When Al_{Fe} in hexagonal FeGe (site fraction 1/18) is calculated with GGA-PBEsol, the cell length a is 4.919 Å, the c-axis length is 3.980 Å, the mean dopant–neighbour distance over the 10 closest atoms is 2.491 Å and the relative change in volume per atom is 1.118 %.

We ran SG4 on MgRh3Zn2O8 in R-3m and found that its DOS near EF (about ±0.4 eV) is 0.495 states/eV per atom.

We ran r2SCAN meta-GGA on the (100) face of Nb4Ru5Ni in #12 (thickness t = 13.4 Å) and found that its DOS near EF (about ±0.2 eV) is 0.699 states/eV per atom.

When a freestanding sheet of Cu2MoSe4 in #121 (layer number N = 1) is calculated with optPBE-vdW (remark: doubtful: it includes the strain energy of another functional's geometry), the E_f is -0.24 eV per atom.

We ran GGA-PBEsol on Ga_{Ir} in L10 VIr (12.5% Ga-doped) and found that its DOS near EF (about ±0.4 eV) is 0.920 states/eV per atom.

We ran r2SCAN+D4 on the (10-10) face of wurtzite BP (thickness t = 8.3 Å) (remark: doubtful: it includes the strain energy of another functional's geometry) and found that its surface energy γ is 1.78 J/m².

When Mn2Ag2AsS6 in #12 is calculated with GGA-PBEsol (remark: not the ground state), the minimum distance between any two atoms is 2.245 Å.

We ran HISS on the (010) surface of Sc3Ga2N5 in Immm (8.9 Å film) and found that its theoretical bandgap energy is 2.60 eV.